According to DFT (r2SCAN), orthorhombic Cu3MnSe2S2 (space group Cmm2) has an energy separation to the next valence band of the same spin of 0.09 eV.